DFT results

We ran r2SCAN on AlGaS8W2 in #8 (remark: without LO-TO splitting) and found that its highest-frequency Γ mode without LO–TO splitting is 459 cm-1.